According to GGA-PBEsol, the Σ = 5 (210) symmetric tilt boundary about [001] in fcc copper decorated with substitutional scandium (one Sc atom per 0.14 nm² of boundary, pulled along its normal at 0 K with the lateral lattice held, 30-site bicrystal 3.6 Å across at its narrowest with boundaries 12 Å apart) (remark: not checked against measurements) has a change in the ideal tensile strength from the clean boundary's of -39.2 %.